Calculated properties

At the PBEsol level, ZrSc3Ag4Ga4 (space group C2/m) shows a density of states within about 0.4 eV of the Fermi energy of 0.665 states/eV per atom, a G_Hill of 51.81 GPa, a VRH Young's modulus of 132.5 GPa, a Γ-point frequency of the computational cell's topmost phonon branch of 254.3 cm^-1, an excess enthalpy over a mechanical mixture of P63/mmc ScAgGa and P63/mmc ZrAgGa of 0.168 meV/atom and a VRH Poisson's ratio of 0.279.

According to HLE17, Ba2MgS2Br2 (space group I4/mmm) ((100) plane strained biaxially by -1%) has a calculated smallest valence-to-conduction band gap at the same k-point of 3.522 eV.

At the HSE12 level, Ti10CdIn (space group C2/m) shows a calculated bandgap of 0.00 eV.

According to r2SCAN, V4ZnC2P (space group P-6m2) has a density of states within about 0.2 eV of the Fermi energy of 0.442 states/eV per atom.

According to LDA, K2PbSnAs2 (space group P3m1) has a harmonic mean of the directional hole effective masses of 0.289 mₑ, a G_Hill of 18.34 GPa, a VRH Young's modulus of 45.58 GPa, a C11 of 60.71 GPa and a C12 of 19.03 GPa.

At the HSE06 level, ordered GeS0.5Se0.25Te0.25 (space group Cm) (at 1 GPa) shows a calculated smallest valence-to-conduction band gap at the same k-point of 0.468 eV.

At the PBEsol level, NbVRuC (space group P-6m2) shows a cell volume per atom of 12.3 Å^3/atom.

According to HSEsol, ordered BeSiP1.5Sb0.5 (space group C2) has a calculated bandgap of 1.30 eV.

At the LDA level, ordered In0.2Ga0.2Al0.6P (space group R3m) shows a harmonic mean of the directional hole effective masses of 0.318 mₑ.

According to LDA, hexagonal MnCoGe (space group P63/mmc) has a total magnetic moment per atom of 1.03 μB/atom. In experiments on it, the saturation moment per atom is 0.92 μB (Ni2In type, approximate).

At the PBEsol level, ordered In0.4Ga0.4Al0.2As (space group I-4m2) (remark: without LO-TO splitting) shows a highest optical phonon frequency at Γ of 359 cm^-1.

According to PET-OMAD-S (machine-learned potential), LuMo5 (space group P4/mmm) (under uniaxial strain of +0.5% in the [100] direction) has a lowest optical-branch frequency at the BZ center (negative for an imaginary mode) of 75.14 cm^-1.